Computed values

At the DFT-HSE06 level, Hf at the Al position in ScAl7N8 in Cm, monoclinic (chemically ordered alloy, 2a site, 4 N neighbors, mean bond length 1.91 Å) (remark: a lower state may be missing; this method missed its lab check on levels) shows an emission FWHM at 300 K for hole capture in charge state 0 of 0.64 eV.